At the PBEsol ΔSCF on r²SCAN+rVV10 geometries level, a C atom (in a molecule with no bond to the surface; bonded to 3 H and C; one of 3 alike) of intact adsorbed dicobalt hexacarbonyl tert-butylacetylene on hydroxylated α-Al2O3(0001) slab carrying 15.3 bridging OH groups per square nanometer of surface (coverage 0.73 per nm²) (remark: its lab check passed, but had no case like this) shows a binding energy Eb of the carbon 1s level with respect to the vacuum level of the surface without adsorbates (calibrated to one measured line) of 289.46 eV. According to r²SCAN ΔSCF on r²SCAN+rVV10 geometries, a C atom (bonded to 3 H and N; one of 6 alike) of intact adsorbed Al(NMe2)3 on hydroxylated monoclinic HfO2 (-111) facet with 2.3 terminal OH and 2.3 μ-OH groups per nm² (coverage 0.76 per nm²) (remark: its lab check passed, but had no case like this) has a binding energy Eb of the carbon 1s level with respect to the vacuum level of the surface without adsorbates (calibrated to one measured line) of 289.70 eV. At the HSE06 ΔSCF on r²SCAN+rVV10 geometries level, a C atom (in a molecule with no bond to the surface; bonded to N and 3 C; one of 2 alike) of intact adsorbed SiH2(NHtBu)2 on β-Si3N4 (0001) with surface densities of 6.0 nm⁻² for NH2 and 6.0 nm⁻² for NH (coverage 0.67 per nm²) (remark: its lab check passed, but had no case like this) shows a binding energy Eb of the carbon 1s level with respect to the vacuum level of the surface without adsorbates (calibrated to one measured line) of 290.38 eV. According to HSE06 ΔSCF on r²SCAN+rVV10 geometries, a C atom (in a molecule with no bond to the surface; bonded to 3 C and Ir) of intact adsorbed (1,3-cyclohexadiene)(methylcyclopentadienyl)iridium on α-cristobalite SiO2(101) slab with single (Q3) silanols at a coverage of 4.9 nm⁻² (coverage 0.61 per nm²) (remark: its lab check passed, but had no case like this) has a binding energy Eb of the carbon 1s level with respect to the vacuum level of the surface without adsorbates (calibrated to one measured line) of 290.44 eV.